Calculated properties

Task: estimate the r2SCAN+rVV10 result for LiLaBi [P63/mmc].
Answer: real dielectric function ε1(633 nm) 12 and imaginary dielectric function ε2(633 nm) 7.1

Task: estimate the r2SCAN+U result for RbCeCu2F8 [I422].
Answer: valence band edge splitting ΔEv between spin channels 2.11 eV and width of the fully spin-polarized energy window above the CBM 2.42 eV

Task: estimate the DFT (r2SCAN) result for Mg2Pd3In2 [R-3m].
Answer: occupation n_4d per Pd atom 9.5, occupied Pd 4d band center relative to the Fermi level -3.23 eV, occupation n_5s per In atom 1.2, occupied In 5s band center relative to the Fermi level -5.96 eV, occupation n_5p per In atom 2.4 and occupied In 5p band center relative to the Fermi level -3.11 eV

Task: estimate the DFT (r2SCAN) result for Ba2Pd3In6 [P-62m].
Answer: reflection dip wavelength λ_dip 620 nm and reflectance at the local minimum of the reflection spectrum 64 %

Q: What does DFT (r2SCAN) give for ScHfNi4 [F-43m]?
A: The single-crystal elastic constant C11 is 266 GPa, the single-crystal elastic constant C12 is 130 GPa and the single-crystal elastic constant C44 is 101 GPa.

Task: estimate the DFT (r2SCAN) result for tetragonal YScSi [I4/mmm].
Answer: m(Y) 0.21 μ_B, m(Sc) 0.22 μ_B and m(Si) -0.05 μ_B

Task: estimate the r2SCAN shifted to the HSE06 gap result for monoclinic CsBeH3 [C2/m].
Answer: refractive index (589 nm, 19° from c) 1.65, n(589 nm) at 16° from the a axis 1.67 and nb(589 nm) 1.70

Q: What does r2SCAN+rVV10 give for Ba2Pt4Bi3Sb [P-4m2]?
A: The interband imaginary permittivity ε″ at 3 eV is 9.5 and the interband imaginary permittivity ε″ at 5 eV is 8.3.

Q: What does r2SCAN+rVV10 give for Tl3NpS3 [P21/m]?
A: The N(EF) including spin-orbit coupling is 0.21 per eV per atom.

Q: What does r2SCAN+rVV10 give for CsAlH [R-3m]?
A: The n-type DOS effective mass is 0.079 m₀, the CB effective density of states at 300 K is 5.5e+17 cm⁻³, the gap to the next-higher conduction band is 1.80 eV, the effective hole mass is 0.57 m₀, the valence-band density-of-states effective mass is 1.8 m₀ and the effective valence band density of states (300 K) is 6e+19 cm⁻³.

Q: What does DFT (r2SCAN) give for monoclinic aluminum niobate?
A: The single-crystal elastic constant C46 is -4.2 GPa.

Q: What does DFT (r2SCAN) give for orthorhombic Ca2PdGe [Amm2]?
A: The absolute value of eQV_zz/h at the germanium nucleus is 13.1 MHz and the highest pure quadrupole resonance frequency of germanium is 2.18 MHz.

Q: What does r2SCAN+rVV10 give for Rb4AuHCl2 [P2/m]?
A: The E_form is -1.2 eV atom⁻¹.

Q: What does DFT (r2SCAN) give for rhombohedral Cu3Rh3Se8 [R-3m]?
A: The plasma energy is 2.20 eV, the RMS Fermi velocity is 2.10 ×10⁵ m/s, the ρλ is 23.3 ×10⁻¹⁶ Ω m², the smallest intraband plasma frequency is 1.85 eV, the largest intraband plasma frequency is 2.36 eV and the product of resistivity and electron mean free path along the most favourable axis is 20.4 ×10⁻¹⁶ Ω m².

Q: What does DFT (r2SCAN) give for triclinic RbH3As4O12 [P1]?
A: The electron effective mass at 14° from the a axis is 0.48 m₀, the electron mass 12° off the [01−1] direction is 0.59 m₀ and the electron mass 15° off the [111] direction is 0.72 m₀.

Q: What does DFT (r2SCAN) give for monoclinic NaAgUS3 [P2_1/m]?
A: The occupation n_4d per Ag atom is 9.8, the occupied Ag 4d band center relative to the Fermi level is -4.31 eV, the occupation n_6d per U atom is 2.4, the occupation n_5f per U atom is 2.9, the occupied U 5f band center relative to the Fermi level is -1.22 eV and the occupation n_3p per S atom is 4.7.

Task: estimate the DFT (r2SCAN) result for the 193Ir Mössbauer spectrum of V2CoIrSi2 [Pm].
Answer: ⟨δ⟩ relative to Ir metal 1.96 mm/s

Task: estimate the DFT (r2SCAN) result for monoclinic Zr2IrGa3 [Cm].
Answer: absorption cross section per unit volume of a small sphere in water from 400 to 700 nm 12 μm²/μm³ and absorption cross section per unit volume of a small sphere in water from 700 to 1350 nm 5.0 μm²/μm³

Task: estimate the DFT (r2SCAN) result for tetragonal V5W2Ir [I4/mmm].
Answer: nearest-neighbour bond length d(V–Ir) 2.62 Å, nearest-neighbour spacing d(V–V) 2.62 Å and nearest-neighbour bond length d(V–W) 2.62 Å

Task: estimate the r2SCAN+rVV10 result for trigonal La2YAs3 [P-3m1].
Answer: interband imaginary permittivity ε″ at 3 eV 8.9 and interband imaginary permittivity ε″ at 5 eV 8.5

Task: estimate the DFT (r2SCAN) result for Ba3Cu2Zn4 [P-6m2].
Answer: ρλ along the worst axis 33.8 ×10⁻¹⁶ Ω m²

Task: estimate the DFT (r2SCAN) result for nepheline (KNa3Al4Si4O16).
Answer: in-plane (ab) electron effective mass 0.50 m₀ and electron effective mass along [001] 0.49 m₀

Q: What does r2SCAN shifted to the HSE06 gap give for rhombohedral Li7AmO6 [R3]?
A: The refractive index in the long-wavelength limit is 1.88, the high-frequency dielectric constant is 3.52, the index of refraction n for 589 nm light is 1.93, the double refraction at long wavelengths is 0.088, the birefringence at a wavelength of 589 nm is 0.108 and the constringence is 19.

Q: What does DFT (r2SCAN) give for Al16Si2B6O37 [C2/m]?
A: The single-crystal elastic constant C11 is 238 GPa, the single-crystal elastic constant C12 is 91.7 GPa, the single-crystal elastic constant C13 is 111 GPa, the single-crystal elastic constant C22 is 392 GPa, the single-crystal elastic constant C23 is 127 GPa and the single-crystal elastic constant C33 is 265 GPa.